Relaxed structures from a DFT study of As on P's site at the In core of the 30° Shockley partial in InP (F-43m)

They can include metastable forms and reference structures, such as a clean host or a free molecule. Learned potentials proposed many of the starting structures, and made any amorphous part.

The defect in the dipole's cell (AsIn288P287, charge -2), relaxed in r2SCAN:
576
Lattice="22.3452 -20.4671 0.9988 21.172 20.4671 -0.9253 0 0 16.707" pbc="T T T"
P 13.009 9.786 -0.402
In 27.549 7.22 -0.255
P 27.515 9.775 -0.255
In 15.436 10.63 -0.273
In 29.91 10.642 -0.338
P 17.897 6.386 -0.227
P 25.144 6.374 -0.195
In 20.314 7.226 -0.191
P 20.286 9.781 -0.205
In 22.699 10.628 -0.201
P 15.469 13.193 -0.246
P 22.701 13.184 -0.159
In 17.893 14.041 -0.168
In 25.107 14.036 -0.194
In 25.218 3.819 -0.136
P 17.976 16.598 -0.067
P 25.134 16.59 -0.108
In 15.857 0.439 0.036
In 22.938 0.413 0.022
In 20.396 17.469 -0.048
P 13.52 -0.483 0.141
In 27.987 -2.978 0.235
In 13.549 -3.035 0.296
P 30.53 -7.224 0.39
P 32.977 -3.736 0.377
In 11.179 -6.566 0.488
In 32.949 -6.317 0.483
P 11.227 -4.052 0.499
P 8.74 -7.284 0.624
In 6.351 -3.005 0.745
In 35.418 -2.922 0.855
P 6.396 -0.443 0.881
In 4.063 0.47 1
P 42.967 -0.439 1.106
In 40.574 0.425 1.173
P 4.406 3.005 1.247
P 35.623 -0.389 1.282
In 6.861 3.833 1.309
P 6.923 6.392 1.42
In 35.926 3.887 1.523
P 9.974 -0.639 1.648
P 35.969 6.438 1.561
In 9.363 7.209 1.617
P 11.892 2.921 1.72
P 33.521 3.128 1.69
In 31.147 7.287 1.704
P 31.132 9.832 1.733
In 11.797 10.675 1.665
In 14.303 3.821 1.846
P 14.246 6.379 1.765
P 28.762 6.39 1.829
P 16.656 9.785 1.826
In 26.313 10.627 1.841
In 28.824 3.831 1.89
P 21.526 6.376 1.904
In 16.669 7.226 1.852
In 23.936 7.223 1.893
P 23.906 9.779 1.885
In 19.075 10.631 1.883
P 19.094 13.19 1.923
P 26.307 13.183 1.879
In 21.508 14.044 1.94
P 31.263 -0.45 1.976
P 19.186 2.974 1.955
P 26.426 2.972 1.957
In 21.597 3.821 1.968
P 21.573 16.601 2.036
In 23.983 17.469 2.007
P 24.173 -0.441 2.108
In 12.246 0.411 2.146
In 19.346 0.425 2.133
In 26.572 0.417 2.07
P 16.949 -0.431 2.184
P 19.531 -17.482 2.302
In 21.938 -16.619 2.253
P 22.007 -14.061 2.337
In 24.424 -13.21 2.342
In 21.995 -6.393 2.339
P 21.925 -3.839 2.263
In 17.102 -2.983 2.299
In 24.337 -2.992 2.269
In 33.509 0.661 2.332
In 17.201 -13.194 2.4
P 24.446 -10.65 2.372
P 17.203 -10.64 2.428
In 19.611 -9.795 2.377
In 26.868 -9.805 2.415
P 19.584 -7.239 2.358
P 26.857 -7.245 2.383
In 14.755 -6.407 2.449
P 14.71 -3.853 2.409
P 29.23 -3.834 2.353
In 31.652 -2.949 2.397
In 29.28 -6.392 2.458
In 9.966 -3.101 2.486
P 31.728 -10.681 2.559
In 12.376 -9.82 2.569
P 12.359 -7.271 2.612
P 34.165 -7.215 2.599
In 7.535 -6.436 2.721
In 36.599 -6.397 2.83
P 7.563 -3.886 2.783
In 7.828 0.428 2.815
P 36.661 -3.836 2.924
In 39.109 -3.008 3.023
P 2.978 -0.439 3.108
P 39.372 -0.458 3.241
In 0.59 0.436 3.167
In 36.981 0.375 3.353
P 8.134 2.93 3.38
P 37.098 2.959 3.574
In 10.594 3.724 3.75
P 10.586 6.311 3.726
In 34.775 7.268 3.667
In 32.379 3.986 3.806
P 32.345 6.515 3.797
In 13.002 7.213 3.834
P 13.008 9.788 3.771
In 29.926 10.657 3.834
In 27.555 7.24 3.918
P 27.525 9.795 3.921
In 15.432 10.638 3.903
P 15.457 13.202 3.931
P 15.529 2.968 3.972
P 30.034 2.971 3.962
In 17.953 3.815 4.028
In 25.216 3.824 4.037
P 17.89 6.373 3.952
P 25.152 6.38 3.979
In 20.308 7.221 3.987
P 20.289 9.779 3.971
In 22.702 10.632 3.977
P 22.718 13.191 4.016
In 17.883 14.042 4.013
In 25.127 14.051 3.982
In 30.12 0.39 4.102
P 22.816 2.97 4.064
P 17.948 16.6 4.117
P 25.195 16.612 4.066
In 20.368 17.464 4.131
P 20.581 -0.439 4.208
P 27.73 -0.449 4.194
In 15.659 0.422 4.235
In 22.973 0.419 4.187
P 23.131 -17.473 4.34
In 25.552 -16.612 4.343
In 20.716 -2.99 4.345
In 18.317 -16.629 4.398
P 25.63 -14.054 4.435
In 20.797 -13.21 4.431
P 23.208 -7.243 4.435
In 18.379 -6.397 4.45
P 18.317 -3.844 4.38
P 25.561 -3.845 4.375
In 27.981 -2.992 4.415
P 13.223 -0.439 4.368
P 18.389 -14.066 4.475
In 28.057 -13.208 4.5
P 20.813 -10.65 4.463
P 28.092 -10.644 4.515
In 16.003 -9.801 4.528
In 23.228 -9.801 4.457
P 15.977 -7.251 4.52
In 25.628 -6.401 4.46
P 32.993 -3.726 4.538
In 13.479 -2.987 4.475
P 13.603 -10.656 4.625
In 30.521 -9.792 4.628
P 30.534 -7.218 4.565
In 11.116 -6.359 4.674
In 32.955 -6.31 4.658
P 11.062 -3.77 4.694
P 8.734 -7.258 4.8
In 6.438 -2.999 4.914
In 35.459 -2.969 5.025
P 6.74 -0.441 5.007
In 4.298 0.429 5.142
In 33.594 0.654 5.13
P 42.884 -0.443 5.295
In 40.494 0.428 5.375
P 4.445 2.984 5.414
P 35.84 -0.469 5.487
In 6.886 3.818 5.464
P 6.935 6.381 5.584
In 35.953 3.895 5.68
P 35.978 6.443 5.743
In 9.368 7.208 5.784
In 11.796 10.676 5.838
P 11.843 2.882 5.924
P 33.565 3.105 5.864
P 14.233 6.357 5.943
In 31.14 7.297 5.903
P 31.129 9.84 5.915
In 14.273 3.791 6.036
In 28.811 3.837 6.026
P 28.756 6.395 6
In 16.658 7.216 6.027
P 16.652 9.778 5.997
In 26.311 10.621 6.019
P 19.192 2.974 6.128
P 26.417 2.972 6.129
In 21.602 3.82 6.144
P 21.528 6.375 6.08
In 23.938 7.22 6.068
P 23.904 9.776 6.061
In 19.073 10.625 6.057
P 19.098 13.185 6.093
P 26.301 13.175 6.063
In 21.512 14.043 6.109
P 31.467 -0.377 6.176
P 21.581 16.602 6.196
In 23.989 17.478 6.162
P 16.968 -0.439 6.282
P 24.146 -0.445 6.299
In 19.361 0.424 6.269
In 26.535 0.418 6.267
In 21.922 -16.616 6.432
P 21.921 -3.841 6.447
In 24.331 -2.995 6.446
P 19.512 -17.48 6.478
P 22.001 -14.057 6.514
In 24.416 -13.2 6.52
P 24.447 -10.641 6.547
P 19.582 -7.239 6.543
In 21.994 -6.396 6.52
P 14.71 -3.86 6.536
P 29.257 -3.811 6.524
In 17.1 -2.99 6.456
In 17.208 -13.191 6.576
P 17.205 -10.638 6.613
In 19.612 -9.794 6.557
In 26.871 -9.796 6.595
P 26.867 -7.234 6.559
In 14.759 -6.413 6.606
In 29.291 -6.374 6.633
In 31.681 -2.904 6.557
In 12.097 0.395 6.563
P 31.729 -10.682 6.733
In 12.376 -9.824 6.705
P 12.361 -7.277 6.701
P 34.162 -7.215 6.775
In 7.529 -6.451 6.91
In 9.93 -3.096 6.921
In 36.596 -6.4 7.019
P 7.532 -3.906 7.004
P 36.648 -3.842 7.133
In 39.087 -2.994 7.211
P 3.007 -0.427 7.195
In 7.685 0.448 7.238
In 0.612 0.436 7.281
P 39.312 -0.441 7.465
In 36.92 0.454 7.607
P 8.09 2.967 7.581
P 9.932 -0.63 7.753
P 37.099 3.009 7.764
In 34.762 7.282 7.842
In 10.564 3.743 7.941
P 10.576 6.324 7.905
P 13.01 9.785 7.942
In 32.365 3.903 7.955
P 32.353 6.457 7.963
In 12.998 7.213 8.008
In 29.91 10.642 8.016
P 15.559 2.972 8.145
P 29.995 3.011 8.125
P 17.897 6.386 8.127
In 27.549 7.219 8.099
P 20.286 9.782 8.149
P 27.515 9.775 8.099
In 15.436 10.631 8.078
P 15.469 13.194 8.106
In 30.169 0.466 8.198
P 22.813 2.967 8.244
In 17.969 3.833 8.2
In 25.218 3.818 8.218
P 25.144 6.374 8.159
In 20.314 7.226 8.163
In 22.699 10.628 8.153
P 22.701 13.184 8.195
In 17.893 14.041 8.183
In 25.106 14.036 8.159
P 25.134 16.59 8.245
P 27.78 -0.432 8.338
P 17.976 16.599 8.275
In 20.397 17.469 8.3
P 20.535 -0.434 8.393
In 15.857 0.439 8.39
In 22.939 0.413 8.375
P 23.137 -17.474 8.503
In 25.56 -16.614 8.501
P 25.566 -3.839 8.546
In 20.701 -2.986 8.523
P 13.521 -0.483 8.495
In 18.33 -16.619 8.585
P 25.632 -14.057 8.6
In 20.801 -13.206 8.611
P 20.819 -10.648 8.641
In 23.233 -9.799 8.635
P 23.215 -7.242 8.611
In 18.364 -6.391 8.628
In 25.634 -6.396 8.635
P 18.295 -3.835 8.559
In 13.549 -3.035 8.65
In 27.982 -2.979 8.575
P 18.394 -14.059 8.655
In 28.063 -13.221 8.667
P 28.093 -10.654 8.689
In 15.987 -9.796 8.705
P 15.957 -7.241 8.701
P 30.53 -7.224 8.741
P 32.978 -3.736 8.701
P 13.576 -10.63 8.802
In 30.52 -9.799 8.803
In 11.179 -6.566 8.842
In 32.949 -6.317 8.836
P 11.227 -4.052 8.853
P 8.74 -7.285 8.978
In 6.351 -3.005 9.098
In 35.417 -2.923 9.209
P 6.396 -0.443 9.234
In 4.063 0.469 9.353
P 42.966 -0.44 9.458
In 40.572 0.425 9.523
P 35.623 -0.391 9.638
P 4.406 3.004 9.601
In 6.861 3.832 9.662
P 6.922 6.39 9.773
In 35.926 3.888 9.873
P 35.969 6.439 9.913
P 9.974 -0.639 10.002
P 33.521 3.127 10.045
In 9.362 7.206 9.97
In 11.8 10.664 10.012
P 11.892 2.921 10.073
P 14.245 6.38 10.117
In 31.147 7.286 10.058
P 31.132 9.831 10.087
In 14.302 3.822 10.199
In 28.825 3.828 10.242
P 28.763 6.388 10.182
In 16.668 7.227 10.205
In 23.937 7.223 10.247
P 16.655 9.786 10.178
P 23.906 9.779 10.239
In 19.074 10.632 10.236
In 26.313 10.627 10.195
P 26.307 13.182 10.233
P 31.252 -0.427 10.32
P 19.187 2.974 10.309
P 26.427 2.97 10.31
In 21.597 3.821 10.322
P 21.526 6.376 10.258
P 19.094 13.191 10.276
In 21.508 14.044 10.293
In 26.574 0.416 10.421
P 21.571 16.602 10.387
In 23.981 17.469 10.36
P 16.949 -0.43 10.539
P 24.175 -0.442 10.461
In 12.246 0.411 10.499
In 19.347 0.425 10.487
In 21.937 -16.619 10.606
P 21.927 -3.839 10.615
In 24.34 -2.993 10.622
P 19.53 -17.482 10.654
P 22.006 -14.061 10.69
In 24.423 -13.211 10.695
P 24.445 -10.652 10.725
In 19.611 -9.795 10.73
P 19.584 -7.239 10.711
P 26.855 -7.247 10.736
In 21.996 -6.393 10.692
P 29.21 -3.838 10.695
In 17.102 -2.982 10.653
In 31.613 -2.926 10.684
In 33.508 0.659 10.687
In 17.201 -13.194 10.753
P 17.203 -10.64 10.781
In 26.866 -9.807 10.768
In 14.755 -6.407 10.803
In 29.279 -6.396 10.809
P 14.711 -3.852 10.762
In 9.966 -3.102 10.84
P 31.728 -10.684 10.912
In 12.377 -9.82 10.923
P 34.171 -7.23 10.944
P 12.359 -7.271 10.966
In 7.535 -6.436 11.074
P 7.562 -3.886 11.137
In 36.601 -6.398 11.184
In 7.828 0.428 11.168
P 36.678 -3.837 11.27
In 39.121 -3.009 11.368
P 2.977 -0.439 11.461
In 0.589 0.435 11.519
P 39.376 -0.458 11.594
In 36.988 0.383 11.703
P 8.134 2.929 11.733
P 37.1 2.966 11.925
In 34.775 7.268 12.021
In 10.593 3.724 12.103
P 10.585 6.31 12.08
P 13.008 9.786 12.126
In 32.38 3.986 12.162
P 32.346 6.514 12.151
In 13.002 7.211 12.188
In 29.926 10.657 12.187
P 15.528 2.969 12.325
P 30.034 2.972 12.318
P 17.889 6.374 12.305
P 25.152 6.379 12.333
In 20.307 7.221 12.341
In 27.556 7.238 12.271
P 20.288 9.78 12.325
P 27.525 9.793 12.274
In 15.431 10.636 12.257
In 22.701 10.632 12.33
P 15.459 13.201 12.284
In 25.126 14.051 12.336
P 22.817 2.97 12.417
In 17.953 3.816 12.381
In 25.218 3.822 12.391
P 22.717 13.192 12.37
In 17.884 14.043 12.367
P 25.193 16.612 12.42
P 27.729 -0.448 12.548
In 22.976 0.418 12.541
In 30.118 0.392 12.462
P 17.95 16.601 12.471
In 20.37 17.464 12.485
P 20.583 -0.439 12.561
In 15.659 0.423 12.589
P 23.129 -17.474 12.693
In 25.551 -16.614 12.696
P 18.319 -3.843 12.734
P 25.562 -3.846 12.729
In 20.719 -2.99 12.699
P 13.223 -0.439 12.722
In 18.32 -16.627 12.751
P 18.39 -14.064 12.828
P 25.627 -14.057 12.788
In 20.798 -13.209 12.784
P 20.813 -10.649 12.816
In 23.228 -9.801 12.81
P 23.208 -7.243 12.788
In 18.379 -6.396 12.803
In 25.628 -6.402 12.814
In 13.479 -2.987 12.829
In 27.981 -2.991 12.77
In 28.054 -13.213 12.854
P 28.087 -10.651 12.869
In 16.003 -9.801 12.882
P 15.977 -7.251 12.874
P 30.523 -7.232 12.919
As 32.999 -3.716 12.873
P 13.603 -10.657 12.978
In 30.515 -9.804 12.981
In 11.116 -6.359 13.027
In 32.954 -6.364 13.012
P 11.062 -3.77 13.048
P 8.734 -7.258 13.153
In 6.437 -2.999 13.268
In 35.523 -2.949 13.386
P 6.739 -0.441 13.361
In 4.297 0.428 13.496
In 33.594 0.647 13.486
P 42.886 -0.443 13.649
In 40.497 0.428 13.728
P 35.856 -0.449 13.842
P 4.444 2.984 13.768
In 6.885 3.816 13.818
P 6.934 6.379 13.937
In 35.953 3.894 14.033
P 35.979 6.443 14.096
In 9.367 7.206 14.139
P 33.566 3.101 14.217
In 11.799 10.666 14.198
P 11.843 2.883 14.278
P 14.232 6.358 14.299
In 31.14 7.298 14.256
P 31.129 9.84 14.268
In 14.272 3.792 14.39
In 28.813 3.835 14.383
P 21.528 6.375 14.432
P 28.757 6.394 14.354
In 16.657 7.216 14.381
In 23.938 7.22 14.421
P 16.651 9.778 14.352
P 23.904 9.776 14.414
In 19.072 10.626 14.411
In 26.311 10.621 14.372
P 19.097 13.186 14.448
P 26.301 13.175 14.416
P 31.462 -0.368 14.541
P 19.192 2.974 14.481
P 26.418 2.971 14.484
In 21.602 3.82 14.497
In 21.511 14.044 14.464
In 23.988 17.478 14.517
P 16.968 -0.439 14.635
In 19.361 0.424 14.622
In 26.537 0.417 14.624
P 21.579 16.602 14.552
P 24.148 -0.446 14.654
P 19.512 -17.48 14.831
In 21.922 -16.616 14.785
P 21.924 -3.841 14.802
In 17.101 -2.99 14.809
In 24.336 -2.996 14.803
P 22 -14.057 14.868
In 17.209 -13.191 14.93
In 24.416 -13.2 14.874
P 24.446 -10.642 14.901
In 19.613 -9.794 14.911
In 26.87 -9.797 14.949
P 19.583 -7.239 14.897
P 26.866 -7.235 14.913
In 21.994 -6.395 14.874
P 14.71 -3.86 14.89
P 29.246 -3.812 14.886
In 12.097 0.396 14.916
P 17.205 -10.638 14.966
In 14.759 -6.413 14.96
In 29.292 -6.376 14.989
In 31.66 -2.89 14.957
P 31.729 -10.685 15.087
In 12.376 -9.825 15.059
P 12.361 -7.277 15.055
P 34.166 -7.228 15.138
In 7.529 -6.451 15.263
In 9.929 -3.096 15.274
In 36.597 -6.404 15.372
P 7.531 -3.906 15.358
P 36.665 -3.845 15.499
P 3.007 -0.427 15.549
In 39.1 -2.995 15.573
In 0.612 0.436 15.636
In 7.684 0.448 15.591
P 39.318 -0.44 15.82
P 8.09 2.967 15.935
In 36.93 0.462 15.966
P 9.932 -0.63 16.106
P 37.102 3.015 16.12
In 34.762 7.281 16.196
In 10.564 3.743 16.295
In 32.366 3.904 16.306
P 10.576 6.324 16.26
P 32.354 6.457 16.316
In 12.998 7.213 16.365
P 15.559 2.972 16.498
P 29.996 3.011 16.484
In 30.172 0.466 16.568
P 22.813 2.967 16.597
In 17.969 3.833 16.553
P 20.535 -0.434 16.746
P 27.782 -0.432 16.697
P 23.137 -17.474 16.857
In 18.333 -16.616 16.939
In 25.56 -16.614 16.855
P 18.295 -3.835 16.912
P 25.569 -3.838 16.906
In 20.701 -2.986 16.876
P 18.395 -14.057 17.009
P 25.632 -14.056 16.954
In 20.802 -13.205 16.965
In 28.063 -13.221 17.02
P 28.093 -10.654 17.043
P 20.82 -10.647 16.994
In 23.233 -9.798 16.989
P 23.216 -7.241 16.965
In 18.364 -6.391 16.982
In 25.635 -6.395 16.989
In 15.987 -9.797 17.059
P 15.957 -7.241 17.054
P 13.576 -10.63 17.155
In 30.52 -9.799 17.156
